tellurium chloropentafluoride (TeClF5) in Cmcm by r2SCAN+D4 -> net spin moment 0.00 μ_B/atom